Computed values

Within transition-state theory on rev-vdW-DF2//r2SCAN+rVV10, dicarbonyl(cyclopentadienyl)cobalt adsorbed on a full inhibitor layer of acetic acid (bound by AcOH → C2H3O2* + ½ H2; 6.7 per nm²), less one molecule per cell, on bare Cu(111) slab (in-plane cell area 1.48 nm²) (remark: not checked against measurements; with estimated vibrations) is found to have a Arrhenius activation energy of molecular desorption (250 °C) of 0.43 eV, a log10 of the rate constant of molecular desorption in s⁻¹ (150 °C) of 12.0 and a log10 of the rate constant of molecular desorption in s⁻¹ (250 °C) of 13.0.
Within transition-state theory on r2SCAN+rVV10, the reaction O-[C3H9Si]* + LaCp3 → O-La(C5H5)2* + [C3H9Si]C5H5 (LaCp3 = tris(cyclopentadienyl)lanthanum) at a full inhibitor layer of (dimethylamino)trimethylsilane (bound by SiMe3(NMe2) + H* → SiC3H9* + C2H7N; 2.5 per nm²) on amorphous HfO2 with 6.7 OH/nm² (lateral cell area 1.19 nm², under 10 Pa of gas) (remark: not checked against measurements; one patch of a glass that a learned potential made; with estimated vibrations) is found to have a log10 of the net rate per site in s⁻¹, ignoring competing reactions (150 °C) of -27.4, a log10 of the net rate per site in s⁻¹, ignoring competing reactions (250 °C) of -22.5 and a log10 of the net rate per site in s⁻¹, ignoring competing reactions (350 °C) of -19.3.